First-principles data

LDA predicts that AuCu2 (space group P-3m1) (-3% uniaxial strain along [0001], other dimensions held) (remark: without LO-TO splitting) has a highest phonon wavenumber at q = 0 (without LO–TO splitting) of 275 1/cm. PBEsol predicts that HfZrSi2 (space group Pmmn, orthorhombic) has a ΔE_f of -0.6 eV/atom. SevenNet-0 (machine-learned potential) gives HgZn5Se6 (space group P3m1, trigonal) a lowest q = 0 optical phonon frequency ν_opt (minus sign if imaginary) of 22.06 1/cm. optB88-vdW gives Hf3SSe5 (space group R3, rhombohedral) (biaxially strained by +0.5% in the (0001) plane) an electron band mass of 0.52 m₀. PET-MAD-S 1.6 (machine-learned potential) predicts that ScCu4Al8 (space group I4/mmm) has a lowest q = 0 optical phonon frequency ν_opt (minus sign if imaginary) of 78.86 1/cm. PET-OMat-S (machine-learned potential) gives CsCl-type TlCa (+1.12% [001]/[110] shear strain) a lowest q = 0 optical phonon frequency ν_opt (minus sign if imaginary) of 115.5 1/cm. PBE gives Ga4PAsSb2 (space group P1, triclinic) (Cm ordering, 46% unlike pairs) an electronic density of states near the Fermi level (within about 0.4 eV) of 0.059 states/eV per atom. WC gives WRuO5 (space group Amm2, orthorhombic) (biaxially strained by +0.75% in the (100) plane) a theoretical electronic band gap of 0.0 eV. HSE03 predicts that cubic perovskite lead titanate (Pmmm initial structure) (remark: doubtful: it includes the strain energy of another functional's geometry) has a relative total energy (P4mm phase taken as zero) of 35.08 meV atom⁻¹. r2SCAN gives GeCSn6 (space group Cm, monoclinic) a ΔE_f of 0.4 eV/atom. PBE predicts that Fe2GdGe2 (space group I4/mmm, tetragonal) has an electronic density of states near the Fermi level (within about 0.2 eV) of 1.003 states/eV per atom, a near-E_F spin polarization of -52.28 % and a largest single-site spin moment (m_max) of 6.790 μ_B. r2SCAN predicts that hcp hafnium (space group P6_3/mmc, hexagonal) (uniaxially strained by +2% along [11-20]) has an electronic density of states near the Fermi level (within about 0.2 eV) of 0.667 states/eV per atom, an avg. Fermi velocity v_F of 4.656 10⁵ m/s, an elastic strain energy of 3.863 meV atom⁻¹ and a σ (uniaxial, tension positive) of 2.805 GPa. SevenNet-l3i5+D3(BJ) (machine-learned potential) predicts that Zr2SiN4 (space group Pm, monoclinic) (remark: doubtful: it relaxed to a cell whose proportions differ from the given one's by over 8%) has a Hill-averaged shear modulus G_H of 22.15 GPa and a VRH-averaged elastic modulus E of 61.13 GPa. PBEsol predicts that Co4YSrC4 (space group F222, orthorhombic) (-3% (001) biaxial strain, out-of-plane dimension fixed) has an electronic density of states near the Fermi level (within about 0.2 eV) of 0.648 states/eV per atom, an elastic strain energy of 31.00 meV atom⁻¹ and a half-trace of the in-plane stress tensor (compression negative) of -15.79 GPa. HSE06@PBE gives SnSi5Ge6 (space group P-4m2, tetragonal) (+3.38% [110]/[001] shear strain) a theoretical electronic band gap of 0.7 eV. PBEsol gives NiCoRu2Ge4 (space group R-3m, rhombohedral) a ΔE_f of -0.1 eV/atom.